Simulation summary

Ac3ScP2N6 (P-3m1) by r2SCAN → effective mass of conduction electrons within the a–b plane 0.68 m0, effective electron mass in the c direction 0.70 m0
monoclinic Pt4CoLa7 (Cm) by r2SCAN (remark: metallic, and in good metals electrons carry most of the heat) → Pugh's ductility index (B/G) 3.78, longitudinal sound velocity v_L 2.92 km/s, transverse acoustic velocity 1.29 km/s, mean sound velocity v_m 1.46 km/s, T_D 142 K, theoretical minimum κ_L 0.33 W/(m K)
triclinic Ge13Sb13Te32 (P1) by r2SCAN+rVV10 → mean net atomic charge of Ge from Bader analysis 0.40 e, mean net atomic charge of Sb from Bader analysis 0.53 e, mean net atomic charge of Te from Bader analysis -0.38 e
FeSi-type RuGe by r2SCAN → bulk modulus B_0 187 GPa
tetragonal Mn5V4Ti (P4/mmm) by r2SCAN → colour parameter L* 74, redness (a*) 1, CIE 1976 b* coordinate -1, colour coordinate C* (CIELAB) 2
triclinic WHgCl4 (P-1) by r2SCAN+U+rVV10 → NN W–Cl separation 2.44 angstrom, NN Hg–Cl separation 2.53 angstrom
ScMn3C2 (Amm2) by r2SCAN + SOC → magnetocrystalline anisotropy constant 0.71 MJ/m³, MCA energy 0.10 meV per magnetic atom, magnetic anisotropy field H_K 1.6 T, magnetic hardness parameter 0.83, upper bound on (BH)_max 254 kJ/m³, spin magnetization μ₀M 1.13 T
triclinic C18H20N4O8 (P-1) by r2SCAN → r2SCAN gap without SOC 2.22 eV
Tc3Se4Cl (P-1) by r2SCAN+rVV10 → computed bandgap energy 0.74 eV
Rb2NaHoF6 (I4/m) by r2SCAN → mean net atomic charge of Rb from Bader analysis 0.91 e, mean net atomic charge of Na from Bader analysis 0.90 e, mean net atomic charge of Ho from Bader analysis 2.32 e, mean net atomic charge of F from Bader analysis -0.84 e
KIO3 (R3c) by r2SCAN → mean Bader atomic volume of potassium 20.3 Å3, mean Bader atomic volume of iodine 15.9 Å3, mean Bader atomic volume of oxygen 17.5 Å3
tetragonal AlNb2Zr (P4/mmm) by r2SCAN → reflectance at 450 nm 58 %, reflectance at 550 nm 57 %, reflectance at 633 nm 59 %, reflectance at 650 nm 60 %
monoclinic In2Li2GeS6 (Cc) by r2SCAN → G 18.2 GPa, Young modulus 45.3 GPa, Poisson's ratio (μ) 0.24, volumetric mass density 3.34 g/cm³, bulk modulus 28.7 GPa, universal elastic anisotropy (A_U) 0.28; vs lab value: density = 3.444 g/cm³ (monoclinic, calculated from X-ray cell)
Th6Mn23-type Zr6Fe23 (Fm-3m) by r2SCAN (remark: metallic, and in good metals electrons carry most of the heat) → Pugh's ductility index (B/G) 2.25, longitudinal sound velocity v_L 5.58 km/s, transverse acoustic velocity 2.95 km/s, mean sound velocity v_m 3.29 km/s, T_D 407 K, theoretical minimum κ_L 1.1 W/(m K)
delafossite RhAgO2 (R-3m) by r2SCAN → formation energy per atom -0.72 eV atom⁻¹
tetragonal AuCuPtSc (I-4m2) by r2SCAN → Re(ε) at 633 nm 6.8, ε_2 at 633 nm 27